Relaxed structures from a DFT study of atomic Cl adsorbed on Si-terminated tetragonal MoSi2(112) precovered with 9.7 CO per nm²

They can include metastable forms and reference structures, such as a clean host or a free molecule. Learned potentials proposed many of the starting structures, and made any amorphous part.

A slab (C12ClMo24O12Si60), relaxed in rev-vdW-DF2 with the first 48 atoms held:
109
Lattice="12.8556 0 0 -3.222 9.6417 0 0 0 25" pbc="T T F"
Si 3.178 3.18 6
Si 9.606 3.18 6
Si -0.039 6.394 6
Si 6.389 6.394 6
Si 3.172 9.608 6
Si 9.6 9.608 6
Si 5.609 2.397 6.673
Si 12.036 2.397 6.673
Si 2.392 5.611 6.673
Si 8.82 5.611 6.673
Si -0.825 8.825 6.673
Si 5.603 8.825 6.673
Mo 1.581 1.583 7.321
Mo 8.009 1.583 7.321
Mo 4.793 4.797 7.321
Mo 11.22 4.797 7.321
Mo 1.576 8.011 7.321
Mo 8.004 8.011 7.321
Si 3.982 0.769 7.968
Si 10.41 0.769 7.968
Si 0.765 3.983 7.968
Si 7.193 3.983 7.968
Si 3.977 7.197 7.968
Si 10.404 7.197 7.968
Si 3.196 3.199 8.641
Si 9.624 3.199 8.641
Si -0.02 6.413 8.641
Si 6.407 6.413 8.641
Si 3.191 9.627 8.641
Si 9.619 9.627 8.641
Mo 5.597 2.385 9.289
Mo 12.024 2.385 9.289
Mo 2.38 5.599 9.289
Mo 8.808 5.599 9.289
Mo -0.836 8.813 9.289
Mo 5.591 8.813 9.289
Si 1.57 1.571 9.937
Si 7.997 1.571 9.937
Si 4.781 4.785 9.937
Si 11.209 4.785 9.937
Si 1.564 7.999 9.937
Si 7.992 7.999 9.937
Si 4 0.787 10.609
Si 10.428 0.787 10.609
Si 0.784 4.001 10.609
Si 7.212 4.001 10.609
Si 3.995 7.215 10.609
Si 10.423 7.215 10.609
Mo 3.24 3.2 11.296
Mo 9.599 3.169 11.326
Mo -0.054 6.436 11.328
Mo 6.4 6.394 11.296
Mo 3.157 9.604 11.312
Mo 9.618 9.622 11.297
Si 8.913 5.534 11.846
Si 5.604 2.379 11.918
Si 2.395 5.624 11.874
Si 5.524 8.814 11.917
Si -0.859 8.855 11.949
Si 12.049 2.371 12.045
Si 7.954 8.149 12.34
Si 8.02 1.587 12.649
Si 4.846 4.821 12.573
Si -1.612 4.834 12.697
Si 1.537 7.989 12.68
Si 1.519 1.57 12.901
Mo 0.827 4.071 13.119
Mo 10.343 0.734 13.221
Mo 7.239 4.013 13.3
Mo 10.367 7.279 13.3
Mo 4.049 0.785 13.357
Mo 3.982 7.204 13.404
Si 3.193 3.175 13.805
Si 7.727 6.383 13.807
Si 3.205 9.625 13.801
Si 9.786 3.119 13.877
Si -0.012 6.302 13.939
Si 9.325 9.49 13.87
Si 6.15 8.183 14.427
Si 2.508 5.356 14.545
Si 5.614 2.604 14.635
Si -0.887 8.957 14.662
C 0.68 1.027 14.854
Si 5.449 5.604 14.942
Si 0.029 2.784 15.008
C 10.422 0.713 15.233
C 7.904 3.94 15.204
C 10.023 6.8 15.234
C 6.86 1.28 15.334
C 3.506 7.81 15.262
C 4.214 0.586 15.361
C 11.062 3.393 15.507
C -0.098 7.512 15.6
O 1.574 0.409 15.739
C 5.087 3.909 16.003
C 6.203 7.149 16.132
O 7.558 1.094 16.278
O 10.553 0.701 16.393
O 8.107 3.986 16.351
O 9.832 6.617 16.361
O 3.287 8.071 16.377
O 4.356 0.519 16.517
O 10.789 3.893 16.553
Cl 2.274 5.28 16.622
O -0.021 7.179 16.744
C 0.598 2.865 16.942
O 4.829 3.783 17.163
O 6.585 7.209 17.249
O 0.843 2.555 18.003

A slab (C12ClMo24O12Si60), relaxed in rev-vdW-DF2 with the first 48 atoms held:
109
Lattice="12.8556 0 0 -3.222 9.6417 0 0 0 25" pbc="T T F"
Si 3.178 3.18 6
Si 9.606 3.18 6
Si -0.039 6.394 6
Si 6.389 6.394 6
Si 3.172 9.608 6
Si 9.6 9.608 6
Si 5.609 2.397 6.673
Si 12.036 2.397 6.673
Si 2.392 5.611 6.673
Si 8.82 5.611 6.673
Si -0.825 8.825 6.673
Si 5.603 8.825 6.673
Mo 1.581 1.583 7.321
Mo 8.009 1.583 7.321
Mo 4.793 4.797 7.321
Mo 11.22 4.797 7.321
Mo 1.576 8.011 7.321
Mo 8.004 8.011 7.321
Si 3.982 0.769 7.968
Si 10.41 0.769 7.968
Si 0.765 3.983 7.968
Si 7.193 3.983 7.968
Si 3.977 7.197 7.968
Si 10.404 7.197 7.968
Si 3.196 3.199 8.641
Si 9.624 3.199 8.641
Si -0.02 6.413 8.641
Si 6.407 6.413 8.641
Si 3.191 9.627 8.641
Si 9.619 9.627 8.641
Mo 5.597 2.385 9.289
Mo 12.024 2.385 9.289
Mo 2.38 5.599 9.289
Mo 8.808 5.599 9.289
Mo -0.836 8.813 9.289
Mo 5.591 8.813 9.289
Si 1.57 1.571 9.937
Si 7.997 1.571 9.937
Si 4.781 4.785 9.937
Si 11.209 4.785 9.937
Si 1.564 7.999 9.937
Si 7.992 7.999 9.937
Si 4 0.787 10.609
Si 10.428 0.787 10.609
Si 0.784 4.001 10.609
Si 7.212 4.001 10.609
Si 3.995 7.215 10.609
Si 10.423 7.215 10.609
Mo 9.624 9.64 11.237
Mo 3.218 3.191 11.311
Mo 9.586 3.152 11.324
Mo -0.036 6.429 11.317
Mo 6.415 6.401 11.307
Mo 3.162 9.609 11.348
Si 8.905 5.519 11.794
Si 5.589 2.367 11.933
Si 2.384 5.632 11.855
Si 5.573 8.828 11.914
Si 12.019 2.365 12.036
Si -0.9 8.793 11.972
Si 1.56 1.654 12.54
Si 8.103 8.21 12.46
Si 4.843 4.834 12.574
Si 8.018 1.569 12.684
Si -1.61 4.83 12.673
Si 1.537 8.032 12.676
Mo 0.817 4.065 13.145
Mo 10.365 7.12 13.203
Mo 10.399 0.762 13.293
Mo 7.211 3.971 13.332
Mo 3.923 0.821 13.352
Mo 4.025 7.216 13.378
Si 3.089 3.222 13.842
Si 7.855 6.324 13.789
Si 6.304 0.027 13.889
Si 9.819 3.219 13.854
Si -0.072 6.387 13.92
Si 6.292 8.137 14.345
Si 2.418 5.535 14.438
Si -1.351 9.042 14.424
Si 5.44 2.7 14.596
Si 12.572 0.61 14.664
Si 5.482 5.649 14.913
C 9.746 0.949 15.177
Si 0.009 2.893 15.18
C 7.845 3.846 15.242
C 9.98 6.938 15.163
C 3.7 7.974 15.225
C 3.681 0.832 15.359
C -0.23 7.783 15.494
C 6.397 1.338 15.573
C 11.065 3.596 15.566
C 4.996 4.023 16.014
C 6.314 7.157 16.073
O 9.448 1.052 16.301
C 2.513 5.524 16.316
O 9.77 6.9 16.312
O 8.035 3.853 16.391
O 3.596 8.165 16.379
C 12.363 0.228 16.501
O 3.579 0.906 16.517
O 10.703 4.176 16.531
O 0.105 7.559 16.611
O 6.677 1.096 16.69
Cl 1.014 3.098 17.023
O 4.819 3.888 17.186
O 6.729 7.226 17.181
O 2.686 5.741 17.426
O 12.269 0.056 17.627

A slab (C12ClMo24O12Si60), relaxed in rev-vdW-DF2 with the first 48 atoms held:
109
Lattice="12.8556 0 0 -3.222 9.6417 0 0 0 25" pbc="T T F"
Si 3.178 3.18 6
Si 9.606 3.18 6
Si -0.039 6.394 6
Si 6.389 6.394 6
Si 3.172 9.608 6
Si 9.6 9.608 6
Si 5.609 2.397 6.673
Si 12.036 2.397 6.673
Si 2.392 5.611 6.673
Si 8.82 5.611 6.673
Si -0.825 8.825 6.673
Si 5.603 8.825 6.673
Mo 1.581 1.583 7.321
Mo 8.009 1.583 7.321
Mo 4.793 4.797 7.321
Mo 11.22 4.797 7.321
Mo 1.576 8.011 7.321
Mo 8.004 8.011 7.321
Si 3.982 0.769 7.968
Si 10.41 0.769 7.968
Si 0.765 3.983 7.968
Si 7.193 3.983 7.968
Si 3.977 7.197 7.968
Si 10.404 7.197 7.968
Si 3.196 3.199 8.641
Si 9.624 3.199 8.641
Si -0.02 6.413 8.641
Si 6.407 6.413 8.641
Si 3.191 9.627 8.641
Si 9.619 9.627 8.641
Mo 5.597 2.385 9.289
Mo 12.024 2.385 9.289
Mo 2.38 5.599 9.289
Mo 8.808 5.599 9.289
Mo -0.836 8.813 9.289
Mo 5.591 8.813 9.289
Si 1.57 1.571 9.937
Si 7.997 1.571 9.937
Si 4.781 4.785 9.937
Si 11.209 4.785 9.937
Si 1.564 7.999 9.937
Si 7.992 7.999 9.937
Si 4 0.787 10.609
Si 10.428 0.787 10.609
Si 0.784 4.001 10.609
Si 7.212 4.001 10.609
Si 3.995 7.215 10.609
Si 10.423 7.215 10.609
Mo 3.184 3.196 11.241
Mo 9.59 3.175 11.301
Mo -0.014 6.397 11.285
Mo 6.407 6.404 11.326
Mo 3.192 9.602 11.332
Mo 9.596 9.62 11.304
Si 8.802 5.615 11.848
Si 5.588 2.348 11.908
Si 2.358 5.62 11.924
Si 12.043 2.382 11.995
Si -0.834 8.81 12.024
Si 5.598 8.809 11.966
Si 1.602 1.607 12.538
Si -1.588 4.813 12.548
Si 4.8 4.849 12.474
Si 1.607 8.026 12.63
Si 7.982 1.59 12.652
Si 8.049 7.984 12.685
Mo 10.439 7.14 13.15
Mo 0.823 4.051 13.247
Mo 10.399 0.8 13.277
Mo 3.985 0.852 13.251
Mo 7.221 4.007 13.316
Mo 4.051 7.232 13.313
Si 12.744 0.078 13.817
Si 9.743 3.144 13.781
Si -0.034 6.443 13.812
Si 6.242 0.004 13.925
Si 6.406 6.294 13.901
Si 4.818 3.033 14.271
Si 2.966 4.87 14.374
Si 9.267 5.383 14.411
Si 2.383 2.412 14.634
Si 5.707 8.897 14.613
C -0.169 4.075 14.987
C 10.7 1.1 15.242
C 7.524 3.303 15.153
Si -1.918 8.484 15.166
C 3.982 7.015 15.318
C 6.904 7.578 15.319
C 0.731 7.388 15.44
Si 0.306 9.29 15.411
C 7.502 0.132 15.533
O -0.702 4.103 16.025
C 1.327 1.643 16.066
O 7.8 2.989 16.244
C 4.958 3.065 16.191
C 2.635 4.243 16.165
O 7.683 7.41 16.234
C 9.402 5.27 16.297
O 1.196 6.726 16.328
O 10.833 1.228 16.392
O 4.04 6.928 16.48
O 7.154 0.379 16.648
C -2.682 8.421 16.843
O 0.839 1.78 17.102
O 5.175 3.28 17.297
O 2.416 4.324 17.309
Cl 3.908 0.249 17.375
O 9.592 5.271 17.425
O 9.925 8.455 17.964

A slab (C12ClMo24O12Si60), relaxed in rev-vdW-DF2 with the first 48 atoms held:
109
Lattice="12.8556 0 0 -3.222 9.6417 0 0 0 25" pbc="T T F"
Si 3.178 3.18 6
Si 9.606 3.18 6
Si -0.039 6.394 6
Si 6.389 6.394 6
Si 3.172 9.608 6
Si 9.6 9.608 6
Si 5.609 2.397 6.673
Si 12.036 2.397 6.673
Si 2.392 5.611 6.673
Si 8.82 5.611 6.673
Si -0.825 8.825 6.673
Si 5.603 8.825 6.673
Mo 1.581 1.583 7.321
Mo 8.009 1.583 7.321
Mo 4.793 4.797 7.321
Mo 11.22 4.797 7.321
Mo 1.576 8.011 7.321
Mo 8.004 8.011 7.321
Si 3.982 0.769 7.968
Si 10.41 0.769 7.968
Si 0.765 3.983 7.968
Si 7.193 3.983 7.968
Si 3.977 7.197 7.968
Si 10.404 7.197 7.968
Si 3.196 3.199 8.641
Si 9.624 3.199 8.641
Si -0.02 6.413 8.641
Si 6.407 6.413 8.641
Si 3.191 9.627 8.641
Si 9.619 9.627 8.641
Mo 5.597 2.385 9.289
Mo 12.024 2.385 9.289
Mo 2.38 5.599 9.289
Mo 8.808 5.599 9.289
Mo -0.836 8.813 9.289
Mo 5.591 8.813 9.289
Si 1.57 1.571 9.937
Si 7.997 1.571 9.937
Si 4.781 4.785 9.937
Si 11.209 4.785 9.937
Si 1.564 7.999 9.937
Si 7.992 7.999 9.937
Si 4 0.787 10.609
Si 10.428 0.787 10.609
Si 0.784 4.001 10.609
Si 7.212 4.001 10.609
Si 3.995 7.215 10.609
Si 10.423 7.215 10.609
Mo 12.835 0 11.229
Mo 3.209 3.181 11.303
Mo 9.588 3.164 11.291
Mo -0.049 6.429 11.331
Mo 6.407 6.403 11.311
Mo 3.179 9.607 11.331
Si 8.909 5.521 11.817
Si 2.394 5.572 11.847
Si 5.585 2.392 11.943
Si 12.003 2.384 11.945
Si -0.885 8.801 11.942
Si 5.566 8.829 11.921
Si 8.042 8.219 12.405
Si 1.568 1.619 12.549
Si 4.833 4.816 12.615
Si 8.054 1.596 12.665
Si 11.227 4.846 12.714
Si 1.544 8.018 12.658
Mo 0.783 4.013 13.13
Mo 10.275 7.246 13.244
Mo 4.01 0.8 13.32
Mo 10.424 0.779 13.3
Mo 7.245 3.991 13.337
Mo 4.013 7.196 13.374
Si 7.787 6.375 13.789
Si 3.18 9.618 13.843
Si 9.826 3.26 13.879
Si -0.054 6.406 13.951
Si 2.958 3.17 14.113
Si 2.182 5.707 14.37
Si 6.241 8.211 14.394
Si -1.17 9.159 14.412
Si 5.553 2.54 14.536
Si 9.305 9.412 14.498
Si -0.186 2.243 14.593
Si 5.529 5.731 14.934
C 10.108 6.434 15.066
C 9.802 0.937 15.201
C 3.535 7.773 15.235
C 3.934 0.694 15.33
C 4.254 3.563 15.349
C 7.767 3.875 15.289
C 6.566 1.248 15.519
C -0.374 7.76 15.53
C 11.322 3.199 15.665
O 4.631 4.723 15.978
O 9.998 6.013 16.143
C 6.188 7.222 16.135
C 1.129 2.123 16.183
C 2.026 5.449 16.233
O 9.538 1.035 16.328
O 7.962 3.853 16.435
O 3.289 7.947 16.366
O 3.94 0.644 16.494
O 6.911 0.988 16.617
Cl 9.053 9.051 16.572
O -0.233 7.479 16.674
O 11.165 3.592 16.755
O 1.186 2.288 17.32
O 1.796 5.261 17.337
O 6.459 7.311 17.283

A slab (C12Mo24O12Si60), relaxed in rev-vdW-DF2 with the first 48 atoms held:
108
Lattice="12.8556 0 0 -3.222 9.6417 0 0 0 25" pbc="T T F"
Si 3.178 3.18 6
Si 9.606 3.18 6
Si -0.039 6.394 6
Si 6.389 6.394 6
Si 3.172 9.608 6
Si 9.6 9.608 6
Si 5.609 2.397 6.673
Si 12.036 2.397 6.673
Si 2.392 5.611 6.673
Si 8.82 5.611 6.673
Si -0.825 8.825 6.673
Si 5.603 8.825 6.673
Mo 1.581 1.583 7.321
Mo 8.009 1.583 7.321
Mo 4.793 4.797 7.321
Mo 11.22 4.797 7.321
Mo 1.576 8.011 7.321
Mo 8.004 8.011 7.321
Si 3.982 0.769 7.968
Si 10.41 0.769 7.968
Si 0.765 3.983 7.968
Si 7.193 3.983 7.968
Si 3.977 7.197 7.968
Si 10.404 7.197 7.968
Si 3.196 3.199 8.641
Si 9.624 3.199 8.641
Si -0.02 6.413 8.641
Si 6.407 6.413 8.641
Si 3.191 9.627 8.641
Si 9.619 9.627 8.641
Mo 5.597 2.385 9.289
Mo 12.024 2.385 9.289
Mo 2.38 5.599 9.289
Mo 8.808 5.599 9.289
Mo -0.836 8.813 9.289
Mo 5.591 8.813 9.289
Si 1.57 1.571 9.937
Si 7.997 1.571 9.937
Si 4.781 4.785 9.937
Si 11.209 4.785 9.937
Si 1.564 7.999 9.937
Si 7.992 7.999 9.937
Si 4 0.787 10.609
Si 10.428 0.787 10.609
Si 0.784 4.001 10.609
Si 7.212 4.001 10.609
Si 3.995 7.215 10.609
Si 10.423 7.215 10.609
Mo 3.223 3.187 11.28
Mo 9.63 3.167 11.322
Mo -0.033 6.439 11.305
Mo 6.369 6.38 11.299
Mo 3.16 9.611 11.287
Mo 9.596 9.62 11.289
Si 5.624 2.383 11.899
Si 2.4 5.63 11.897
Si 5.572 8.804 11.889
Si -0.858 8.875 11.944
Si 12.053 2.37 12.035
Si 8.861 5.58 12.013
Si 8.003 7.953 12.523
Si 8.042 1.575 12.61
Si -1.603 4.843 12.646
Si 4.808 4.781 12.61
Si 1.528 8.04 12.603
Si 1.516 1.563 12.878
Mo 0.859 4.081 13.149
Mo 10.344 0.71 13.249
Mo 7.282 3.968 13.213
Mo -2.402 7.312 13.225
Mo 4.044 0.808 13.337
Mo 3.946 7.292 13.314
Si 6.427 0.085 13.764
Si 3.198 3.159 13.779
Si 9.355 9.48 13.821
Si 9.718 3.102 13.861
Si 6.515 6.237 13.862
Si -0.053 6.318 13.883
Si 5.959 8.419 14.534
Si 5.641 2.74 14.632
Si 2.6 5.342 14.561
Si -0.867 8.929 14.685
C 0.675 1.019 14.847
Si -0.046 2.755 14.987
C 3.119 7.839 15.05
C 7.852 4.157 15.131
C 9.796 6.912 15.105
C 10.504 0.771 15.253
C 6.847 1.368 15.316
C 4.161 0.675 15.352
C 11.021 3.489 15.43
Si 4.752 5.844 15.504
C -0.061 7.447 15.57
O 1.57 0.416 15.729
C 5.048 3.896 16.145
O 2.688 8.074 16.119
O 7.554 1.154 16.25
O 9.427 6.799 16.193
O 8.01 4.255 16.283
C 5.614 7.545 16.347
O 10.652 0.784 16.412
O 10.774 4.096 16.427
O 4.285 0.676 16.511
C 0.735 3.2 16.738
O 0.035 6.977 16.669
O 4.814 3.602 17.275
O 5.852 7.827 17.469
O 1.332 3.463 17.667
